{"formula": "Mg2YAu", "sg": "Cmcm", "case": "(100) surface, 10.9 Å film", "xc": "DFT (r2SCAN)", "average nearest-neighbour interatomic distance [angstrom]": 2.791, "z_max − z_min of the slab's atomic positions [angstrom]": 8.726, "minimum nearest-neighbour distance [angstrom]": 2.724}
{"formula": "TiTa6W5", "sg": "Immm", "case": "(001) surface, 20.5 Å film", "xc": "DFT (r2SCAN)", "average nearest-neighbour interatomic distance [angstrom]": 2.755, "z_max − z_min of the slab's atomic positions [angstrom]": 18.26, "minimum nearest-neighbour distance [angstrom]": 2.684}
{"formula": "CoRh2W", "sg": "Ama2, no. 40", "case": "(100) surface, 8.5 Å thick", "xc": "DFT (PBEsol)", "average nearest-neighbour interatomic distance [angstrom]": 2.509, "z_max − z_min of the slab's atomic positions [angstrom]": 6.453, "minimum nearest-neighbour distance [angstrom]": 2.446}
{"formula": "PtSn4S10", "sg": "C2/m, no. 12", "case": "ultrathin sheet, 2-layer slab", "xc": "r2SCAN+D3(BJ)", "average nearest-neighbour interatomic distance [angstrom]": 2.503, "distance between the outermost atomic planes [angstrom]": 8.898, "mean interlayer spacing ⟨d⟩ [angstrom]": 5.870}
{"formula": "In3PtBa", "sg": "P4/nmm, no. 129", "case": "(100) surface, 4.8 Å thick", "xc": "DFT (r2SCAN)", "average nearest-neighbour interatomic distance [angstrom]": 2.894, "z_max − z_min of the slab's atomic positions [angstrom]": 3.443, "minimum nearest-neighbour distance [angstrom]": 2.689}
{"formula": "Pd2YSi", "sg": "Pnma, no. 62", "case": "(100) surface, 10.9 Å thick", "xc": "DFT (r2SCAN)", "average nearest-neighbour interatomic distance [angstrom]": 2.569, "z_max − z_min of the slab's atomic positions [angstrom]": 9.543, "minimum nearest-neighbour distance [angstrom]": 2.420}
{"formula": "Zn4La", "sg": "Cmcm, no. 63", "case": "(100) surface, 12.5 Å thick", "xc": "DFT (r2SCAN)", "average nearest-neighbour interatomic distance [angstrom]": 2.639, "z_max − z_min of the slab's atomic positions [angstrom]": 11.79, "minimum nearest-neighbour distance [angstrom]": 2.459}
{"formula": "ordered K0.8Na0.2At", "sg": "R-3m, no. 166", "case": "(11-20) surface, 10.0 Å thick", "xc": "hybrid DFT (HSE06)", "average nearest-neighbour interatomic distance [angstrom]": 3.451, "z_max − z_min of the slab's atomic positions [angstrom]": 7.960, "minimum nearest-neighbour distance [angstrom]": 3.162}
{"formula": "Al4CuRu4Nb", "sg": "Amm2, no. 38", "case": "(010) surface, 8.4 Å thick", "xc": "DFT (r2SCAN)", "average nearest-neighbour interatomic distance [angstrom]": 2.552, "z_max − z_min of the slab's atomic positions [angstrom]": 6.486, "minimum nearest-neighbour distance [angstrom]": 2.501}
{"formula": "InCu2SeS2", "sg": "Cc, no. 9", "case": "(010) surface, 17.4 Å thick", "xc": "DFT (r2SCAN)", "average nearest-neighbour interatomic distance [angstrom]": 2.306, "z_max − z_min of the slab's atomic positions [angstrom]": 15.89, "minimum nearest-neighbour distance [angstrom]": 2.192}
{"formula": "Bi3TeSe3", "sg": "P21/m", "case": "(010) surface, 8.1 Å film", "xc": "DFT (r2SCAN)", "average nearest-neighbour interatomic distance [angstrom]": 2.741, "z_max − z_min of the slab's atomic positions [angstrom]": 6.948, "minimum nearest-neighbour distance [angstrom]": 2.663}
{"formula": "BiAgBaS3", "sg": "P2_1/m, no. 11", "case": "(001) surface, 8.8 Å thick", "xc": "hybrid DFT (HSE06)", "average nearest-neighbour interatomic distance [angstrom]": 2.704, "z_max − z_min of the slab's atomic positions [angstrom]": 6.546, "minimum nearest-neighbour distance [angstrom]": 2.488}